{"compound": "amorphous In-Ga-Zn oxide (In:Ga:Zn = 1:2:1)", "system": "O atom (neighbours Ga at 1.82 Å (which has 4 O), Ga at 1.86 Å (4 O), In at 2.42 Å (5 O); 2.65 Å from the defect) at an O vacancy holding one H (charge -1; as H on metal; the missing O was bonded to 2 In, 1 Ga and 1 Zn; nearest metals Zn at 1.9 Å, In at 2.3 Å, In at 2.3 Å, Ga at 2.5 Å and In at 3.4 Å)", "method": "r2SCAN meta-GGA", "remark": "not checked against measurements; a learned potential made the glass; it may ionize in a larger cell; metals trap two of the electrons, and in HSE06 such forms are almost never as stable as charge +1; without the cell's charged background, about 0.2 eV higher per unit of positive charge; with the core hole its sign may differ", "initial-state O 1s core-level binding energy shift relative to the O average in the defect-free film [eV]": -0.23, "initial-state O 1s core-level shift (CLS) from the same atom's binding energy in the pristine structure [eV]": -0.31}